PBEsol+U run on tetragonal Al2ZnSe4 [P-42m], +1.5% uniaxial strain along [110] finished: static dielectric constant = 9
PET-OMAD-S (machine-learned potential) run on Al2CO [I-42d], +1% uniaxial strain along [100] finished: energy relative to the unstrained cell = 0.352 meV/atom, uniaxial stress, positive in tension = 0.959 GPa
DFT-PBEsol run on CuAgZnSiTe4 [I-4] finished: formation energy = -0.1 eV/atom
DFT (r2SCAN) run on rhombohedral ScCdSbTe [R3m] (remark: without LO-TO splitting) finished: highest zone-center phonon frequency = 228 cm-1
mBJ run on tetragonal ZnMg2N2 [I4/mmm], -1.2% biaxial strain in the (100) plane finished: theoretical band gap = 1.2 eV
r2SCAN+SOC run on trigonal ScZnCsF6 [P312] finished: mean electron effective mass = 0.71 m_e
DFT-PBEsol run on trigonal AlAgCo2 [P3m1] finished: formation energy = 0.1 eV/atom
HSEsol run on cubic CuNaS [F-43m] finished: theoretical band gap = 1.5 eV
DFT (r2SCAN) run on rhombohedral SnCd4Te5 [R-3m], on the lattice of Pb4SnTe5 (remark: without LO-TO splitting) finished: highest zone-center phonon frequency = 110 cm-1
SG4 run on rhombohedral ZrLa2CaO6 [R3] finished: mean electron effective mass = 0.97 m_e
rSCAN run on orthorhombic NaK2I2Br [Immm] finished: theoretical band gap = 4.4 eV
DFT-PBEsol run on Cu2Al2S3Te [C2], +2.25% biaxial strain in the (100) plane, other dimensions held (remark: doubtful) finished: static dielectric constant = 10
hybrid DFT (HSE06) run on tetragonal InZrLu2 [P4/mmm] finished: formation energy = -0.3 eV/atom
hybrid DFT (HSE06) run on monoclinic CuCoBa4O6 [C2/m] finished: theoretical band gap = 2.8 eV
HSE12s run on tetragonal NiPdGe [P4/nmm], +0.75% biaxial strain in the (110) plane finished: density of states within about 0.2 eV of the Fermi level = 0.132 states/eV per atom, energy relative to the unstrained cell = 1.583 meV/atom, mean in-plane stress, positive in tension = 2.482 GPa
DFT (r2SCAN) run on BaSrCaFeO5 [Imm2], at 2 GPa (remark: doubtful) finished: lowest optical phonon at the zone centre (negative if imaginary) = 86.08 cm⁻¹
DFT (r2SCAN) run on tetragonal AlIn6As7 [I-4m2] finished: mean electron effective mass = 0.03 m_e
DFT (r2SCAN) run on tetragonal Cr5W3 [P4/mmm] finished: lattice constant a = 2.975 Å, lattice constant c = 11.87 Å, density = 12.83 g/cm³, mean distance to the nearest neighbour = 2.555 Å
MACE-MPA-0 (machine-learned potential) run on trigonal Lu3As2S [P-3m1] finished: shear modulus (Hill average) = 56.01 GPa, Young's modulus (Hill average) = 137.9 GPa, elastic constant C11 = 157.5 GPa, elastic constant C12 = 43.89 GPa, elastic constant C13 = 56.93 GPa, elastic constant C33 = 140.0 GPa
rVV10 run on HfVBr6 [P-31m] finished: elastic constant C44 = 3.72 GPa, largest spin moment on one atom = 2.429 μB, Poisson's ratio (Hill average) = 0.289
r2SCAN+D4 run on InGa4PAs4 [R3m], at 2 GPa finished: theoretical smallest direct gap = 0.746 eV
MACE-MPA-0 (machine-learned potential) run on Nb3Ta2Mo4 [P-3m1] finished: lowest optical phonon at the zone centre (negative if imaginary) = 107.3 cm⁻¹
rMS-RPBEl run on Sn2Si3 [Imm2] finished: density of states within about 0.2 eV of the Fermi level = 0.050 states/eV per atom
DFT-PBEsol run on orthorhombic NH4Br [Imm2] (remark: doubtful: two programs disagree under PBEsol) finished: static dielectric constant = 7; vs measured: NH4Br (solid, Pm-3m): static permittivity 7.1 (293 K)